With DFT (r2SCAN), we obtain for the Pt-Ni-Cu-Al compound PtNi<sub>3</sub>Cu<sub>2</sub>Al<sub>4</sub> (P3m1) a lattice constant a of 4.012 Å, a lattice constant c of 9.825 Å, a density of 7.348 g/cm³, a mean distance to the nearest neighbour of 2.393 Å and a shortest distance between two atoms of 2.336 Å.
With DFT (r2SCAN), we obtain for SnSiC<sub>2</sub> (R3m) a lattice constant a of 3.316 Å and a lattice constant c of 17.22 Å.
Calculations on FeRh2S4 (Fd-3m) with DFT (r2SCAN) yield a lattice constant a of 9.601 Å, a density of 5.853 g/cm³, a mean distance to the nearest neighbour of 2.185 Å and a mean distance from Fe to its 4 nearest neighbours of 2.106 Å. In the lab, it shows a = 9.8 Å (spinel, impure sample).
Calculations on Cs2SrSn2Se4 (C2/m) with hybrid DFT (HSE06) yield a lattice constant a of 18.52 Å, a lattice constant b of 4.290 Å and a lattice constant c of 9.153 Å.
With DFT (r2SCAN), we obtain for the Mn<sub>B</sub> defect in wurtzite boron phosphide (site fraction 1/36) a lattice constant a of 3.205 Å, a lattice constant c of 5.337 Å, a mean distance from the doped site to its 4 nearest neighbours of 2.203 Å and a change in volume per atom of 1.702 %.
With DFT (PBEsol), we obtain for the Bi<sub>Sm</sub> defect in samarium thallium sulfide (SmTlS<sub>2</sub>) (R-3m) (site fraction 1/7) a lattice constant a of 4.088 Å, a lattice constant c of 21.55 Å, a mean distance from the doped site to its 6 nearest neighbours of 2.814 Å and a change in volume per atom of 0.170 %.
Calculations on the Hf<sub>Ti</sub> defect in titanium ruthenium silicide (TiRuSi) (Pnma) (site fraction 1/8) with DFT (r2SCAN) yield a lattice constant a of 6.166 Å, a lattice constant b of 3.988 Å, a lattice constant c of 7.127 Å, a mean distance from the doped site to its 16 nearest neighbours of 2.992 Å and a change in volume per atom of 1.267 %.
Calculations on Fe2Co2Al7 (C2/m) with DFT (r2SCAN) yield a lattice constant a of 6.104 Å, a lattice constant b of 7.573 Å, a lattice constant c of 6.449 Å, a density of 4.772 g/cm³, a mean distance to the nearest neighbour of 2.413 Å and a β of the conventional cell of 102.4 °.
With hybrid DFT (HSE06), we obtain for Te substituting for Cd in zinc-blende CdSe (F-43m) (25% Te) a lattice constant a of 6.287 Å, a mean distance from the doped site to its 4 nearest neighbours of 2.980 Å and a change in volume per atom of 6.839 %.
Calculations on MgY<sub>2</sub>GeO<sub>6</sub> (R-3) with DFT (r2SCAN) yield a lattice constant a of 5.422 Å and a lattice constant c of 12.88 Å.
Calculations on the Si<sub>Al</sub> defect (site 2 of 5) in indium aluminum arsenide (In<sub>2</sub>Al<sub>5</sub>As<sub>7</sub>) (Cm) (site fraction 1/15) with DFT (r2SCAN) yield a lattice constant a of 13.57 Å, a lattice constant b of 4.108 Å, a lattice constant c of 12.26 Å, a mean distance from the doped site to its 4 nearest neighbours of 2.404 Å and a change in volume per atom of -0.075 %.
With r2SCAN+D3(BJ), we obtain for the Zn<sub>Sb</sub> defect in stibioclaudetite (SbAsO<sub>3</sub>) (site fraction 1/8) a lattice constant a of 4.605 Å, a lattice constant b of 12.94 Å, a lattice constant c of 6.693 Å, a mean distance from the doped site to its 3 nearest neighbours of 1.885 Å and a change in volume per atom of -0.516 %.
With DFT (r2SCAN), we obtain for Cd substituting for Na in NaAgF2 (P63/mmc) (1 in 8) a lattice constant a of 3.249 Å, a lattice constant c of 11.78 Å and a change in volume per atom of 2.519 %.
Calculations on tantalum vanadium oxide (Ta<sub>2</sub>VO<sub>6</sub>) (C2/m) with hybrid DFT (HSE06) yield a lattice constant a of 9.881 Å, a lattice constant b of 3.744 Å and a lattice constant c of 6.824 Å.
With DFT (PBEsol), we obtain for the Mn<sub>Ni</sub> defect in W-Ni-Al compound WNiAl<sub>2</sub> (Fm-3m) (12.5% Mn-doped) a lattice constant a of 6.016 Å, a mean distance from the doped site to its 8 nearest neighbours of 2.640 Å and a change in volume per atom of 0.504 %.
With DFT (r2SCAN), we obtain for the Mg<sub>Si</sub> defect in ThSi2-type yttrium disilicide (I4<sub>1</sub>/amd) (site fraction 1/20) a lattice constant a of 4.007 Å, a lattice constant c of 14.53 Å, a mean distance from the doped site to its 3 nearest neighbours of 2.464 Å and a change in volume per atom of 1.450 %.